First-principles data

We ran r2SCAN on Ga-site Au at the 90° As-core Shockley partial in GaAs (F-43m, No. 216) (Burgers vector 1/6⟨112⟩, line along ⟨110⟩, glide plane (111), core structure: glide set, with the double-period reconstruction, one defect per 16.0 Å of line) (remark: this method missed its lab check in Si; includes the potential of a charged line, which depends on the cell) and found that its defect–dislocation binding energy at EF = EV + 0.2 eV, positive for attraction is 1.13 eV and its defect–dislocation binding energy at EF = EV + 0.82 eV, positive for attraction is 1.28 eV.
We ran HSE06 on r2SCAN geometries on Cu on Si's site at the threading edge (a-type) dislocation in SiC (P63mc) (4H polytype, Burgers vector 1/3⟨11-20⟩, line along [0001], glide plane (1-100), lowest core structure found, one defect per 10.1 Å of line) (remark: the same calculation in r2SCAN missed its lab check in Si; may not be converged with the cell's size; a better reconstructed core would probably bind less) and found that its defect–dislocation binding energy at EF = EV + 0.97 eV, positive for attraction is 2.97 eV and its defect–dislocation binding energy at EF = EV + 1.89 eV, positive for attraction is 3.02 eV.
We ran dielectric-dependent r2SCAN hybrid on r2SCAN geometries on Be_i at the In-terminated core of the 30° Shockley partial in InP (F-43m, No. 216) (Burgers vector 1/6⟨112⟩, line along ⟨110⟩, glide plane (111), core structure: glide set, with its core atoms paired along the line, one defect per 16.7 Å of line) (remark: the same calculation in r2SCAN missed its lab check in Si; the core shifts or is rebuilt, so it depends on the defects' spacing; includes the potential of a charged line, which depends on the cell) and found that its segregation energy to the dislocation for charge state +2, sign chosen so that positive means attraction is 1.05 eV.